Computed values

formula & symmetry & method & result \\
\hline
RbIn$_8$ & I4/mmm & r2SCAN+rVV10, from the Fermi surface & mean plasma frequency 5.05 eV \\
Y$_3$ZnC & Cmcm & DFT-PBEsol & density 5.24 g/cm³; states at Fermi level 1.22 per eV per atom \\